Calculated properties

Formula; Symmetry; Method; Remark; net magnetization [μ_B/atom]
rock-salt PbSe; Fm-3m; r2SCAN+rVV10; -; 0.00
Mg2ScS3; P-3m1; r2SCAN+rVV10; -; 0.00
Sb2SeS2; R3m; r2SCAN+rVV10; -; 0.00
Na2Cd3SnO6; Fddd; HSE06; -; 0.00
Ta4V2C; Fd-3m; r²SCAN; the magnetic order is undecided; 0.00
Cu6AlSi; P-6m2; r²SCAN; -; 0.00
CrTiO2N; Cc; PBEsol; -; 0.00
LiGaP2S6; R3; r²SCAN; -; 0.00
Mo2IrB2; Pnnm; r²SCAN; -; 0.00
CeBiNSe2; P4/nmm; r²SCAN; -; 0.00
Mg6AsP3; Ia-3; r²SCAN; -; 0.00
MoTe2; R-3m; r2SCAN+rVV10; -; 0.00
LaYIn2Bi4; Pm; r2SCAN+rVV10; -; 0.00
Cs5Tl3Ni8Cr12O48; R3; r2SCAN+U; the magnetic order is undecided; 0.00
Ba2AuP; Cmcm; r2SCAN+rVV10; -; 0.00
La3IrO; Pnma; r²SCAN; -; 0.00
BaAg2P4; Fddd; r2SCAN+rVV10; -; 0.00
3R-AgCrO2; -; r²SCAN; -; 0.00
RbAu3SnSi2Te6; P3; r2SCAN+rVV10; -; 0.00
LuYGaSbO7; C2/c; r²SCAN; -; 0.00
Hf16N15; Im-3m; r²SCAN; -; 0.00
Ba2Ta5Nb10O32; R3; r²SCAN; -; 0.02
ZnGa2SnN4; I-4; r²SCAN; -; 0.00
RuPtP6; Pn-3; r2SCAN+rVV10; -; 0.00